CdUBr6 (C2/m) was studied in r2SCAN+rVV10, where its magnetisation equals 0.086 T.

Within r2SCAN+U, Tl3MnV2F9 (P-3m1) is found to have a quadrupole coupling size (V) of 0.020 MHz and a highest NQR line (V) of 0.004 MHz.

Within r2SCAN+SOC, chalcopyrite zinc silicon arsenide (I-42d) is found to have a valence split off energy of 0.28 eV, a valence spin splitting of 4 meV, a valence spin splitting coefficient α of 0.23 eV Å and a conduction spin splitting of 0.00 meV.

cubic Rb₂NaPBr₆ (Fm-3m) was studied in r2SCAN+rVV10, where its nearest neighbours (P–Br) equals 2.56 Å, its nearest neighbours (Na–Br) equals 2.82 Å and its nearest neighbours (Rb–Br) equals 3.81 Å.

Within DFT-r2SCAN, tetragonal Sr₅Ag₄Zn (P4/mmm) is found to have a nearest neighbours (Sr–Zn) of 3.36 Å and a nearest neighbours (Sr–Ag) of 3.37 Å.

cubic Sc₄RhAl₁₂ (Im-3m) was studied in DFT-r2SCAN, where its bulk modulus equals 99 GPa.

tetragonal Hf₈Si (I4/mmm) was studied in DFT-r2SCAN, where its absorption of a small sphere in water (400 to 700 nm) equals 16 μm²/μm³ and its absorption of a small sphere in water (700 to 1350 nm) equals 4.4 μm²/μm³.

Within r2SCAN+U, NaCuPtO4 (C2/m) is found to have a states at the Fermi level of 0.23 per eV per atom.

Within DFT-r2SCAN, Co3Ir (Cmmm) is found to have a sizes of spin moments (with spin-orbit coupling, Co) of 2.05 μB, a sizes of spin moments (with spin-orbit coupling, Ir) of 0.70 μB and a net spin moment (with spin-orbit coupling) of 6.56 μB per formula unit.

monoclinic SrV₃O₈ (C2/m) was studied in r2SCAN+U, where its elastic constant (C11) equals 78.0 GPa, its elastic constant (C12) equals 43.5 GPa, its elastic constant (C13) equals 27.4 GPa, its elastic constant (C22) equals 175 GPa, its elastic constant (C23) equals 62.4 GPa and its elastic constant (C33) equals 109 GPa.

rhombohedral KYSe₂ (R-3m) was studied in r2SCAN+rVV10, where its mean electron effective mass equals 0.54 m_e.

hexagonal LuMn₆Ge₆ (P6/mmm) was studied in DFT-r2SCAN, where its colour CIELAB (L*) equals 76, its colour CIELAB (a*) equals 4, its colour CIELAB (b*) equals 5 and its colour CIELAB (C*) equals 6.

Within DFT-r2SCAN, tetragonal VRuIr₂ (P4/mmm) is found to have a shear modulus of 197 GPa, a Young's modulus of 493 GPa, a Poisson ratio of 0.25, a density of 16.3 g/cm³, a hydrostatic bulk modulus of 334 GPa and a universal anisotropy index of 0.77.

Within DFT-r2SCAN, YPtGeSi (Cmcm) is found to have an absorption of a small sphere in water (400 to 700 nm) of 16 μm²/μm³ and an absorption of a small sphere in water (700 to 1350 nm) of 6.9 μm²/μm³.

trigonal Tl₃Ca₂HgF₉ (P-3m1) was studied in DFT-r2SCAN, where its formation energy equals -2.74 eV/atom.

triclinic C₁₅H₁₂N₂O₄S (P-1) was studied in r2SCAN+rVV10, where its mean Bader basin volume (C) equals 9.0 Å³, its mean Bader basin volume (H) equals 5.7 Å³, its mean Bader basin volume (O) equals 14.2 Å³, its mean Bader basin volume (N) equals 17.2 Å³ and its mean Bader basin volume (S) equals 24.5 Å³.